harmonic transition-state theory on RPBE//rev-vdW-DF2 gives the dissociation of adsorbed Mo(CH3C(CH2)(CH3)N)((CH3)3CN) into Mo((CH3)3CN)* and CH3C(CH2)(CH3)N* on Mo(111) a log10 of the forward rate constant in s⁻¹ (200 °C) of -0.3, a log10 of the forward rate constant in s⁻¹ (300 °C) of 2.0, a log10 of the forward rate constant in s⁻¹ (400 °C) of 3.6 and a log10 of the backward rate constant in s⁻¹ (300 °C, per site at unit coverages) of 8.3. harmonic transition-state theory on rev-vdW-DF2 predicts that the O-transfer step from adsorbed RuO(CH2CHCHCH2) to the Ru(0001) surface, RuO(CH2CHCHCH2)* → Ru(CH2CHCHCH2)* + O* (remark: this method missed its lab check on barriers) has a log10 of the forward rate constant in s⁻¹ (200 °C) of 9.9, a log10 of the forward rate constant in s⁻¹ (300 °C) of 10.4, a log10 of the forward rate constant in s⁻¹ (400 °C) of 10.8 and a log10 of the backward rate constant in s⁻¹ (300 °C, per site at unit coverages) of 8.6.